Computed values

* alpha-GeLi2S4Zn: r2SCAN E_above_hull 0.0 meV/atom, atomisation energy per atom 3.58 eV atom⁻¹, crystal density 2.90 g/cm³; vs observed: GeLi2S4Zn (α, orthorhombic): density = 2.922 g/cm³ (X-ray density)
* Ag2V3TeS6 in Pm: r2SCAN elastic modulus c$_{11}$ 117 GPa, elastic modulus c$_{12}$ 37.0 GPa, elastic modulus c$_{13}$ 15.5 GPa, elastic modulus c$_{22}$ 215 GPa, elastic modulus c$_{23}$ 37.5 GPa, elastic modulus c$_{33}$ 117 GPa